Calculations on SnSiO4 [I41/amd] with r²SCAN yield a formation energy of -2.30 eV per atom.

With r²SCAN, we obtain for ZnPt2P [P2_1, no. 4] (NM calculation) a formation energy of -0.48 eV per atom.

Calculations on MgNa6O4 [P6_3mc, no. 186] with r²SCAN yield a formation energy of -1.64 eV per atom.

Calculations on Zr2CBr2 [R-3m, no. 166] with r2SCAN+rVV10 yield a formation energy of -1.46 eV per atom.

With HSE, we obtain for plumbous fluoride (PbF2) [P4/nmm, no. 129] a formation energy of -2.34 eV per atom. In the lab, PbF2 (orthorhombic, Pnma) shows a formation enthalpy of -664 kJ/mol, or -2.294 eV/atom.

With r²SCAN, we obtain for arsenopyrite-type RuSbTe [P2_1/c, no. 14] a formation energy of -0.38 eV per atom.

With r²SCAN, we obtain for SrAl2ThO6 [P4/mmm] a formation energy of -3.56 eV per atom.

With r2SCAN+U, we obtain for CrV3O8 [Cm] a formation energy of -2.39 eV per atom.

With r2SCAN+rVV10, we obtain for rutile manganous fluoride [P4_2/mnm, no. 136] a formation energy of -2.91 eV per atom. Measurements on MnF2 (P42/mnm) find a formation enthalpy of -189 kcal/mol (298 K).

With r²SCAN, we obtain for EuBaO2 [R-3m, no. 166] a formation energy of -2.87 eV per atom.

Calculations on Pt3Lu [P6_3/mmc, no. 194] with GGA-PBE yield a formation energy of -0.99 eV per atom.

With PBE0, we obtain for Pb11Ba5F32 [I4/mmm, no. 139] a formation energy of -2.93 eV per atom.

With r²SCAN, we obtain for Ti2Zr2O7 [P-1, no. 2] a formation energy of -3.38 eV per atom.

Calculations on MgZrNiCd [F-43m] with r2SCAN+rVV10 yield a formation energy of -0.12 eV per atom.

With HSE06+D3, we obtain for CrSc2MnN4 [C2, no. 5] a formation energy of -1.42 eV per atom.

With r2SCAN+U, we obtain for Li4MnCr3O8 [C2/m] a formation energy of -2.34 eV per atom.

With r²SCAN, we obtain for MnCoCu2S4 [I-42m, no. 121] a formation energy of -0.54 eV per atom.

Calculations on InAgGeS4 [I-4, no. 82] with r2SCANh yield a formation energy of -0.53 eV per atom.

With GGA-PBE, we obtain for gadolinium sesquioxide (Gd2O3) [Pnma, no. 62] a formation energy of -3.35 eV per atom. In experiments on Gd2O3 (Ia-3), the formation enthalpy is -1819.6 kJ/mol, or -3.7718 eV/atom (298.15 K).

With r2SCAN+rVV10, we obtain for europium monotelluride (EuTe) [F-43m, no. 216] a formation energy of -1.55 eV per atom. Experiment gives EuTe (rock-salt, Fm-3m) a formation enthalpy of -389.9 kJ/mol, or -2.021 eV/atom (298 K).

With r2SCAN+rVV10, we obtain for caesium calcium chloride (CsCaCl3) [P6_3/mmc, no. 194] a formation energy of -2.63 eV per atom.

Calculations on Ba2CdB2O6 [C2/m, no. 12] with r²SCAN yield a formation energy of -2.69 eV per atom.

With r²SCAN, we obtain for LaTlO3 [P2_1/m, no. 11] a formation energy of -2.20 eV per atom.

Calculations on CsK3F4 [R-3m] with HSE yield a formation energy of -2.75 eV per atom.